Calculated properties

compound	system	theory	Ge–F interatomic distance [Å]	Ge–N interatomic distance [Å]	F-Ge-N bond angle [°]
gaseous GeF(hmds)⁺	doublet, cation of: (bis(trimethylsilyl)amido)fluorogermanium	ωB97X-D3(BJ)	1.743	1.972	90